DFT results

crystal	symmetry	case	theory	remark	result	experiment
TiNb2Si2	P4/mbm	-	HSE06	-	density of states within about 0.2 eV of the Fermi level 0.183 states/eV per atom	-
B2 RhMn	-	-	WC	-	density of states within about 0.2 eV of the Fermi level 0.748 states/eV per atom; mean Fermi velocity 4.072 10⁵ m/s; spin polarisation near the Fermi level 75.63 %; largest spin moment on one atom 3.301 μB	RhMn (tetragonal CuAu (L1_0) type, P4/mmm): ordered moment = 2.3 μB (for Mn, 77 K, neutron diffraction)
NbSnPtTe6	R3	+1% biaxial strain in the (0001) plane	rVV10	doubtful	density of states within about 0.2 eV of the Fermi level 0.515 states/eV per atom	-
Pt$_{2}$TiS$_{3}$Se$_{3}$	No. 156	-	vdW-DF-C09	-	density of states within about 0.2 eV of the Fermi level 0.181 states/eV per atom	-